Crystal  Space group  System  Functional  Remark  Result
GeSSe  P2₁/c  two-dimensional (2D) nanosheet, N = 2 layers  SCAN+rVV10  -  ionisation energy 6.30 eV
L12-ordered Fe₃Pt  -  In substitutional on Fe, site fraction 1/24  GGA-PBEsol  -  density of states within about 0.4 eV of the Fermi energy 1.168 states/eV per atom; spin polarisation in the vicinity of the Fermi level -25.47 %; largest local spin magnetic moment μ_spin 2.736 Bohr magnetons
Cu₁₅IrAl₁₆O₃₂  R-3m  -  GGA-PBEsol  doubtful: the moment doesn't fit the electron count, so bands are partly filled on this k-mesh  largest local spin magnetic moment μ_spin 0.520 Bohr magnetons
silver indium selenide  R-3m  -  optB88-vdW  -  density of states within about 0.4 eV of the Fermi energy 0.351 states/eV per atom
CrFe₂Al  P4/mmm  (110) surface, film thickness 7.8 Å  GGA-PBEsol  doubtful  mean nearest-neighbour (NN) spacing 2.344 Å; vertical distance between the film's topmost and bottommost nuclei 6.340 Å; shortest interatomic distance d_min 2.244 Å
Ni5SiSe2  I4/mmm  sheet, 2 layers  v2-sregTM  -  work function Φ 4.74 eV
Mg₂RuGa  P6₃/mmc  (10-10) surface, film thickness 7.5 Å  r²SCAN  -  density of states within about 0.2 eV of the Fermi energy 0.434 states/eV per atom
Ni₄AgAl₅  P4/mmm  (110) surface, film thickness 8.1 Å  PET-OMat-S (machine-learned potential)  -  surface energy γ 1.35 J m-2